Simulation summary

crystal, space group, case, functional, remark, "equilibrium Ea for Ir-vacancy-assisted diffusion from the ground-state site, Ir-rich [eV]", "O-rich equilibrium activation enthalpy of diffusion via V_Ir, with its most stable site as the zero of energy [eV]"
IrO2, P42/mnm, "dissolved Ru, rich limits set by the pure elements or spontaneous vacancies, ignoring other compounds", optB86b-vdW on r²SCAN geometries, the same calculation in r2SCAN missed its lab check; this route is in doubt, 7.42, 4.58